formula & space group & method & remark & result \\
\hline
trigonal KRhTe$_{2}$ & #164 & PET-OMat-S (machine-learned potential) & - & stiffness matrix element C44 19.24 GPa; Poisson's ratio from the Hill-averaged bulk and shear moduli 0.279; polycrystalline longitudinal sound velocity 3.506 km/s; S-wave velocity of the polycrystalline material 1.942 km/s; Debye temperature from elastic constants 210.1 K \\
trigonal Sn$_{2}$GeSe$_{3}$ & #156 & SOGGA11 & doubtful: differences from other cells or methods may come from unequal k-meshes, smearings or other settings & stiffness matrix element C44 63.78 GPa \\
RhPdZnGa & P4mm & PET-OMat-S (machine-learned potential) & - & stiffness matrix element C44 71.65 GPa; Poisson's ratio from the Hill-averaged bulk and shear moduli 0.349 \\
YTiF6 & Fm-3m & DFT (PBEsol) & - & stiffness matrix element C44 11.91 GPa; maximum local spin moment 0.750 μB; Poisson's ratio from the Hill-averaged bulk and shear moduli 0.331 \\